Ga3AlAsSb3 in Pmm2, (100) in-plane biaxial strain of +2.4%, no out-of-plane cell relaxation; SevenNet-0 (machine-learned potential); lowest optical phonon at the zone centre (negative if imaginary) 52.22 cm⁻¹
Ti3TaIn2 in P4/mmm, at 10 GPa; LAK; volume 18.0 Å³ per atom
CdZnGe2Bi4 in I-4; HSE06; volume 33.2 Å³ per atom
KTlSeS in Ima2, uniaxial [010] strain of +2.25%; PBEsol; energy relative to the unstrained cell 1.418 meV/atom; uniaxial stress, positive in tension 0.723 GPa
Sr2Sn3O8 in C2/m; PBEsol; shear modulus (Hill average) 44.17 GPa; Young's modulus (Hill average) 116.8 GPa; highest zone-centre vibration of the computed cell 594.9 cm⁻¹; Poisson's ratio (Hill average) 0.322; longitudinal speed of sound in a polycrystal 5.451 km/s; transverse speed of sound in a polycrystal 2.793 km/s
Al4P3Sb in R3m; rev-vdW-DF2; volume 22.9 Å³ per atom
Al4P3As in P-4m2; revTPSS; electron effective mass 0.30 electron masses
ScGaAlN3 in P3m1, uniaxial [1-100] strain of -1%; mBJ; calculated band gap 2.28 eV
Ag4Sn in I4/m; PBEsol; bulk modulus 105 GPa
BaMg2Pb3S6 in C2/m; MACE-MPA-0+D3(BJ) (machine-learned potential); volume 24.0 Å³ per atom
MgAcGeBr in R-3m; r²SCAN+D3(BJ); volume 30.7 Å³ per atom
Al2B3N4Sb in Imm2; LDA; calculated band gap 0.00 eV
MgCd2HgS4 in Pm, uniaxial [001] strain of -2.4%; DD-RSH-CAM; calculated smallest direct gap 2.666 eV
Mg2CdO3 in Immm; PBEsol (remark: without LO-TO splitting); highest zone-center phonon 506 cm⁻¹
LiLa2RuO6 in C2/m; LAK (remark: not the ground state; doubtful: it includes the strain energy of another functional's geometry); formation energy -2.81 eV per atom
AlInO2 in I4mm, uniaxial [110] strain of +2%; r²SCAN+D4; lowest optical phonon at the zone centre (negative if imaginary) 204.1 cm⁻¹; mean electronic relative permittivity 4.424; long-wavelength refractive index (mean over directions) 2.103
Pd3Ag in C2/m; r²SCAN+D3(BJ); density of states within about 0.4 eV of the Fermi level 1.216 states/eV per atom
Hf2Sn in Cmmm, (100)-plane biaxial strain: +1%; r2SCAN; longest distance from Hf to its first shell of neighbours 3.309 Å; strain normal to the (100) plane -1.116 %
Li2CaMg3Au6 in Cmmm; HSE03; volume 18.4 Å³ per atom
In2Al2AsSb3 in P-4m2; HSE06; bulk modulus 53 GPa
AgHg2InS4 in I-42m, uniaxial [001] strain of +1%; r2SCAN; energy relative to the unstrained cell 0.195 meV/atom; uniaxial stress, positive in tension 0.240 GPa
RuCuAl4 in P4/mcc; r2SCAN (remark: doubtful); lowest optical phonon at the zone centre (negative if imaginary) 78.03 cm⁻¹
SnSSe in I4_1md; r2SCAN; volume 25.4 Å³ per atom
La2IrNi2 in Immm; vdW-DF-C09; density of states within about 0.2 eV of the Fermi level 0.864 states/eV per atom
Mn8SeTe7 in P3m1; HSE06 (remark: not the ground state); largest spin moment on one atom 4.710 μB
BiCuO4 in Cmmm, +1% biaxial strain in the (001) plane; HISS (remark: doubtful: it relaxed to a cell whose proportions differ from the given one's by over 8%; without LO-TO splitting); highest zone-center phonon 757 cm⁻¹
CuZnGa in P-62m; r2SCAN; formation energy 0.00 eV per atom
Nb4Ti3Mo2 in P-3m1; r2SCAN; density of states within about 0.2 eV of the Fermi level 1.331 states/eV per atom
HfCuZn4 in P6/mmm; MACE-MPA-0 (machine-learned potential); bulk modulus 104 GPa
LiInSb in P-3m1; SCAN+rVV10; formation energy -0.37 eV per atom
SrCaMgBiSb in Cmc2_1; revTPSS; calculated band gap 0.38 eV
WTe2O8 in P-3m1; r²SCAN+rVV10 (remark: doubtful); mean distance to the nearest neighbour 1.884 Å; lattice constant c 4.306 Å